Calculated properties

Calculations on RaO2 (I4/mmm, no. 139) with DFT-r2SCAN yield a total magnetic moment per atom of 0.00 Bohr magnetons per atom. With r2SCAN+rVV10, we obtain for Ag2ReI6 (I4/mmm, no. 139) a total magnetic moment per atom of 0.00 Bohr magnetons per atom. With LAK, we obtain for Na4SrP2 (R-3m, no. 166) a total magnetic moment per atom of 0.00 Bohr magnetons per atom. Calculations on BaLuScO4 (Cmcm, no. 63) with DFT-r2SCAN yield a total magnetic moment per atom of 0.00 Bohr magnetons per atom. Calculations on BaRuPdSb2 (P4/nmm, no. 129) with DFT-r2SCAN yield a total magnetic moment per atom of 0.00 Bohr magnetons per atom. With r2SCAN+rVV10, we obtain for Hg2CdO3 (Cmcm, no. 63) a total magnetic moment per atom of 0.00 Bohr magnetons per atom. Calculations on Bi2O3 (P-3m1, no. 164) with DFT-r2SCAN yield a total magnetic moment per atom of 0.00 Bohr magnetons per atom. Calculations on NaInGe2O6 pyroxene with DFT-r2SCAN yield a total magnetic moment per atom of 0.00 Bohr magnetons per atom. Calculations on NaMnSi2O6 clinopyroxene with DFT-r2SCAN yield a total magnetic moment per atom of 0.40 Bohr magnetons per atom. Calculations on CuSe (C2/c, no. 15) with DFT-HSE06 yield a total magnetic moment per atom of 0.00 Bohr magnetons per atom. With DFT-r2SCAN, we obtain for ordered AuI0.5Cl1.5 (P3_112, no. 151) a total magnetic moment per atom of 0.00 Bohr magnetons per atom. With r2SCAN+rVV10, we obtain for EuH2S2 (R-3m, no. 166) a total magnetic moment per atom of 1.40 Bohr magnetons per atom. With r2SCAN+rVV10, we obtain for GdReO4Br2 (Cmcm, no. 63) (remark: the magnetic order is undecided) a total magnetic moment per atom of 0.00 Bohr magnetons per atom. With DFT-HSE06, we obtain for Ra2HfWO6 (I4/mmm, no. 139) a total magnetic moment per atom of 0.00 Bohr magnetons per atom. With DFT-r2SCAN, we obtain for Ba2Pd4Ag3In3 (Cmmm, no. 65) a total magnetic moment per atom of 0.00 Bohr magnetons per atom. With DFT-PBE, we obtain for Ba2Lu2O4Te (P-1) a total magnetic moment per atom of 0.00 Bohr magnetons per atom. With DFT-r2SCAN, we obtain for NbOsSb (F-43m) a total magnetic moment per atom of 0.00 Bohr magnetons per atom. Calculations on Tc4N3 (I4/mmm) with DFT-r2SCAN yield a total magnetic moment per atom of 0.00 Bohr magnetons per atom. With r2SCAN+rVV10, we obtain for Ba2EuSbO6 (I4/m) a total magnetic moment per atom of 0.60 Bohr magnetons per atom. With r2SCAN+U, we obtain for La3CdMn4O12 (R-3c, no. 167) a total magnetic moment per atom of 0.75 Bohr magnetons per atom. With r2SCAN+rVV10, we obtain for CsFeS2 (Immm, no. 71) a total magnetic moment per atom of 0.00 Bohr magnetons per atom. Calculations on NaLiZnCl4 (I-4, no. 82) with r2SCANh yield a total magnetic moment per atom of 0.00 Bohr magnetons per atom. With DFT-r2SCAN, we obtain for AgSnF6 (I4/mmm, no. 139) a total magnetic moment per atom of 0.00 Bohr magnetons per atom. With r2SCAN+U, we obtain for BeFe2O4 (Fd-3m, no. 227) a total magnetic moment per atom of 1.43 Bohr magnetons per atom. With DFT-HSE06, we obtain for MgAl2O4 spinel (Fd-3m, no. 227) a total magnetic moment per atom of 0.00 Bohr magnetons per atom. Calculations on orthorhombic ErCrO3 with DFT-PBE (remark: 4f moments left out) yield a total magnetic moment per atom of 0.00 Bohr magnetons per atom. With DFT-r2SCAN, we obtain for BaCN2 (I4/mcm) a total magnetic moment per atom of 0.00 Bohr magnetons per atom. Calculations on Mn2FeP (I-4, no. 82) with DFT-r2SCAN yield a total magnetic moment per atom of 0.49 Bohr magnetons per atom. Calculations on ZnFeCrO4 (Imma) with DFT-r2SCAN yield a total magnetic moment per atom of 0.29 Bohr magnetons per atom. With DFT-r2SCAN, we obtain for sodalite-type SiO2 a total magnetic moment per atom of 0.00 Bohr magnetons per atom. With DFT-r2SCAN, we obtain for CaMnN2 (R-3m, no. 166) a total magnetic moment per atom of 0.00 Bohr magnetons per atom. Calculations on Ba2BiH (P4/nmm, no. 129) with r2SCAN+rVV10 yield a total magnetic moment per atom of 0.00 Bohr magnetons per atom.